Computed values

1. tetragonal Er2RhPdH (P4/mmm): r²SCAN volume per atom 16.6 Å3/atom